Computed values

With r²SCAN, we obtain for titanium at the Σ19 (331)[1-10] symmetric tilt grain boundary in face-centered cubic copper (Cu-site substitution, d = 3.5 Å from the GB plane, GB area per solute 1.11 nm²) (remark: this method missed its lab check) a segregation energy relative to a substitutional site in bulk Cu (negative = favorable segregation) of 0.07 eV.
With r²SCAN, we obtain for Ti at the coincidence interface of Cu(111) with Ta-terminated trigonal Ta2N(0001) (substituting on the most open Cu site, one solute atom per 0.72 nm², matched at 13:9 surface cells, rotated by 13.9°, Ta2N strained by -1.2% and -1.2%) (remark: not checked against measurements; an idealized interface, with no sites tried inside the Ta2N) a segregation energy relative to a substitutional site in bulk Cu (negative = favorable segregation) of -0.40 eV.
With RPBE, we obtain for Ti at the coincidence boundary between Cu (001) and TiN (001) (one solute per 0.83 nm² of interface, lattice-matched at 13:9 surface cells with a 33.7° twist, mismatch strain of 1.5% and 1.5% taken up by TiN) (remark: not checked against measurements; an idealized interface, with no sites tried inside the TiN) an impurity segregation energy from substitutional solution in bulk copper, energetically most favourable site (negative if bound) of -1.17 eV.
Calculations on Mn at the Cu(111)/3C-SiC(111) coincidence interface with Si-terminated SiC (one solute per 0.72 nm² of interface, lattice-matched at 13:9 surface cells with a 13.9° twist, mismatch strain of -1.4% and -1.4% taken up by SiC) with RPBE (remark: not checked against measurements; an idealized interface, with no sites tried inside the SiC) yield an impurity segregation energy from substitutional solution in bulk copper, energetically most favourable site (negative if bound) of -0.30 eV.
With RPBE, we obtain for Ta segregant at the coincidence interface between Cu(111) and β-Si3N4(0001) (one solute per 0.50 nm² of interface, lattice-matched at 9:1 surface cells with a 0° twist, mismatch strain of -0.3% and -0.3% taken up by Si3N4) (remark: not checked against measurements; an idealized interface, with no sites tried inside the Si3N4) an impurity segregation energy from substitutional solution in bulk copper, energetically most favourable site (negative if bound) of -0.79 eV.
Calculations on Cl segregated to the coincidence interface between Cu(111) and Al-terminated wurtzite AlN(0001) (substitutional solute on the Cu sublattice at 1.3 Å from the interfacial plane, 0.72 nm² per solute, 13:9 supercell matching, rotation 13.9°, in-plane strain in AlN of -2.2% and -2.2%) with r²SCAN (remark: not checked against measurements; an idealized interface, with no sites tried inside the AlN) yield a segregation energy relative to a substitutional site in bulk Cu (negative = favorable segregation) of -1.88 eV.
Calculations on Al at the Cu(111)/Ru(0001) coincidence interface (substituting on the most compressed Cu site, one solute atom per 0.72 nm², matched at 13:12 surface cells, rotated by 16.1°, Ru strained by -2.7% and -2.7%) with r²SCAN (remark: not checked against measurements; an idealized interface, with no sites tried inside the Ru) yield a segregation energy relative to a substitutional site in bulk Cu (negative = favorable segregation) of 0.02 eV.
With r²SCAN, we obtain for S solute at the Cu(111)∥bcc-Ta(110) CSL interface (substituting on the most open Cu site, one solute atom per 0.78 nm², matched at 14:10 surface cells, rotated by 10.2°, Ta strained by 3.1% and -2.7%) (remark: not checked against measurements; an idealized interface, with no sites tried inside the Ta) a segregation energy relative to a substitutional site in bulk Cu (negative = favorable segregation) of -1.32 eV.
Calculations on interfacial S in the Cu(111)/Ta-TaN(0001) coincidence interface (Ta-terminated TaN, WC structure type) (most open Cu site, solute density 1/0.66 nm⁻², coincidence cell 4:3, twist 30°, ε(TaN) = -0.6%, -0.6%) with r²SCAN (remark: not checked against measurements; an idealized interface, with no sites tried inside the TaN) yield a segregation energy relative to a substitutional site in bulk Cu (negative = favorable segregation) of -1.02 eV.